compound; symmetry; system; method; remark; result
orthorhombic Sc3NiZn2; Cmmm; -; MS-PBEl; -; DOS within ~0.2 eV of E_F 0.670 states/eV per atom
orthorhombic Sc8BiSbTe6; Immm; -; PBEsol; -; formation enthalpy -1.1 eV per atom
Pd5Au2Cu; I4/mmm; -; OFR2; -; DOS within ~0.4 eV of E_F 1.073 states/eV per atom
tetragonal Co5Pt4Ni4(100) surface; I4/m; 9.2 Å film; PBEsol; -; "DOS within ~0.2 eV of E_F 1.210 states/eV per atom; spin polarization near the Fermi level -71.16 %; largest single-site spin moment (m_max) 2.004 μB"
K2CdSbH; P21/m; (100) surface, 21.2 Å film; LAK; doubtful: it includes the strain energy of another functional's geometry; surface formation energy 0.2 J/m²
Na3TlI4; Cmmm; -; SCAN; -; formation enthalpy -1.4 eV per atom
tetragonal V5RuSi2; P-4m2; neutral vanadium monovacancy (site 2 of 2), 32-atom cell; LDA; -; DOS within ~0.4 eV of E_F 0.731 states/eV per atom
orthorhombic ZrCoZn4; Pmma; -; PBEsol; -; bulk modulus K 125 GPa
Tl2MnCl2Br4; I4/mmm; neutral Cl interstitial, 36-atom cell; r²SCAN+rVV10; doubtful: the cell's symmetry or starting geometry may have kept it from a lower structure; calculated HOMO-LUMO gap 0.000 eV
orthorhombic NaTl3Br4; Cmmm; Te on the Br site (next to 2 Na and 4 Tl), 25% Te; DSH; doubtful; "total spin magnetic moment of the cell 0.167 μB; largest single-site spin moment (m_max) 0.090 μB"
hexagonal Ti5P3; P63/mcm; neutral P monovacancy, 32-atom cell, P-rich; r²SCAN+D3(BJ)-ATM; -; energy of formation 4.4 eV
monoclinic Cu2ZrTe3; C2/m; Bi on the Te site (next to 2 Cu and 2 Zr), 1 in 12; HSE06; doubtful: it includes the strain energy of another functional's geometry; energy of substitution 2.0 eV